Calculated properties

Task: estimate the LAK on r²SCAN geometries result for orthorhombic MgZnO₂ (Pmc2₁) doped with Nb at 3.12% of the Zn sites, i.e. 6.6×10²⁰ Nb per cm³ (ordered alloy, neutral dopants in a periodic supercell, undoped r2SCAN lattice parameters, without SOC) (remark: not checked against measurements).
Answer: mean energy of the second-lowest majority-spin Nb d level in the conduction band above the valence band edge 5.01 eV, lower edge of the second-lowest majority-spin Nb d resonance in the conduction band relative to the valence band maximum 4.88 eV, second-lowest majority-spin Nb d CB-level top, E − E_VBM 5.13 eV, filling fraction of the second-lowest Nb d level in the conduction band for the majority spin 0.0 % and on-site Nb contribution to the second-lowest majority-channel Nb d state in the conduction band 59 %